DFT results

GeCrTe$_3$, substitutional aluminum on the germanium site in a sheet, 1 out of 6 by DFT-PBEsol -> energy of substitution -0.3 eV
Ga$_3$InTeSe$_3$ in No. 156, substitutional sulfur on the selenium site (site 3 of 3), 1 out of 12 by DFT-r2SCAN -> calculated largest E$_g$ near the Fermi energy 0.588 eV, calculated E$_{LUMO}$ − E$_{HOMO}$ 0.588 eV
silica in No. 182, substitutional silver on the silicon site, 1 out of 12 by PBE0@PBE -> total magnetic moment per cell 3 μB
Ge$_2$Si$_2$C in No. 8 by DFT-r2SCAN -> density of states within about 0.4 eV of the Fermi energy 0.114 states/eV per atom
Ba3GeO5 in I4/mcm by DFT-PBEsol -> lattice parameter a 7.233 Å, c-axis lattice parameter 11.59 Å, ρ 6.186 g cm⁻³, mean nearest-neighbor separation 2.177 Å, average distance between Ge and its 4 nearest neighbours 1.769 Å [expt.: Ba3GeO5 (tetragonal): density = 5.79 g/cm³]
InAl2P2As in P3m1 by MACE-MPA-0 (machine-learned potential) -> bulk modulus B$_0$ 78 GPa
Bi3SbTe6 in Cm by PBE+D3(BJ) -> E$_{form}$ -0.2 eV atom⁻¹
Al$_6$ThLu in No. 187, neutral antisite lutetium on the aluminum sublattice (12-fold site), 24-atom supercell by DFT-r2SCAN -> density of states within about 0.4 eV of the Fermi energy 0.376 states/eV per atom